Computed values

Within r²SCAN, LiNd2BiO6 (P21/c) is found to have a formation energy of -2.53 eV per atom. Within r²SCAN, Li4Al3H13 (P-43m) is found to have a formation energy of -0.18 eV per atom. Within PBE, La2Cu2I (P-6m2) is found to have a formation energy of -0.61 eV per atom. Within r²SCAN, CuFeVO5 (P-1) is found to have a formation energy of -1.79 eV per atom. Within PBE, Na3SbTe4 (P-43m) is found to have a formation energy of -0.49 eV per atom. Within HSEsol, Ba2SiTeS3 (P21/m) is found to have a formation energy of -1.69 eV per atom. AcSbAs (Cmce) was studied in r2SCAN+rVV10, where its formation energy equals -1.15 eV per atom. MgMnNiAl (F-43m) was studied in r²SCAN, where its formation energy equals -0.19 eV per atom. B1 yttrium monosulfide was studied in r2SCAN+D4, where its formation energy equals -2.30 eV per atom. Within r2SCAN+rVV10, Gd(OH)S·H2O (Cm) is found to have a formation energy of -1.72 eV per atom. Within r²SCAN, KMnBr4 (P-1) is found to have a formation energy of -1.29 eV per atom. Within r²SCAN, Mn4Fe11Ga5 (P4/mmm) is found to have a formation energy of -0.11 eV per atom. Mg3B2N4 (Ibam) was studied in r²SCAN, where its formation energy equals -1.08 eV per atom. TiVN2 (R-3m) was studied in r²SCAN, where its formation energy equals -1.62 eV per atom. Within r²SCAN, YMnAl (Amm2) is found to have a formation energy of -0.32 eV per atom. ZnF2 (zinc fluoride) (I-42d) was studied in r²SCAN, where its formation energy equals -2.39 eV per atom. In experiments on ZnF2 (P42/mnm), the formation enthalpy is -764.4 kJ/mol, or -2.641 eV/atom (298 K, fluorine bomb calorimetry). TiBr2 (titanium dibromide) (P-3m1) was studied in r2SCAN+rVV10, where its formation energy equals -1.36 eV per atom. Measurements on it find a formation enthalpy of -402 kJ/mol (298.15 K). Within r²SCAN, RbLi3TiO4 (P-1) is found to have a formation energy of -2.49 eV per atom. Lu7Ru2Te2 (Imm2) was studied in r²SCAN, where its formation energy equals -0.77 eV per atom. Within r²SCAN, LaBeSi (P63/mmc) is found to have a formation energy of -0.61 eV per atom. Within r²SCAN, K2TiSe3 (Cmc21) is found to have a formation energy of -1.45 eV per atom. Within r²SCAN, K2Sr2W3O12 (P1) is found to have a formation energy of -2.61 eV per atom. ordered TaSb0.25As0.75 (Pmm2) was studied in r²SCAN, where its formation energy equals -0.44 eV per atom. TcO(SO4)·H2O (P-1) was studied in r²SCAN, where its formation energy equals -1.32 eV per atom. USc2Hf2Pt5 (Cmcm) was studied in r²SCAN, where its formation energy equals -1.15 eV per atom. Within r2SCAN+U+rVV10, MoS2Cl3 (P-1) is found to have a formation energy of -0.65 eV per atom. orthorhombic lanthanum yttrium oxide (Pnma) was studied in r2SCAN+rVV10, where its formation energy equals -3.82 eV per atom. Pa2O5 (R-3m) was studied in r²SCAN, where its formation energy equals -3.67 eV per atom. Within r²SCAN, La2GdAs2 (R-3m) is found to have a formation energy of -1.38 eV per atom. Within r²SCAN, Sr2CrOsO6 (Fm-3m) is found to have a formation energy of -2.43 eV per atom. Within r²SCAN, NaAuSe (I4/m) is found to have a formation energy of -0.69 eV per atom. Within r²SCAN, MnVO3 (P1) is found to have a formation energy of -2.36 eV per atom.